Calculated properties

Ca3NbN3 [Cmcm], O substituting for N (6-fold site), 1 in 12; r²SCAN (remark: doubtful: the moment doesn't fit the electron count, so bands are partly filled on this k-mesh); calculated largest Eg near the Fermi energy: 0.605 eV; calculated energy gap between occupied and unoccupied states: 0.000 eV
CrTe3Se8 [P-3m1]; rev-vdW-DF2; bulk modulus K: 35 GPa
tetragonal RbKSc2As2O(100) surface [I4mm], thickness t = 10.8 Å; r²SCAN+D3(BJ)-ATM (remark: doubtful: it includes the strain energy of another functional's geometry); surface energy per unit area: 1.06 J/m2
Zr3AlC2 MAX phase [P63/mmc], substitutional boron on the carbon site, sublattice concentration 1/16; GGA-PBEsol; density of electronic states g(E) within roughly 0.4 eV on either side of the Fermi level: 0.337 states/eV per atom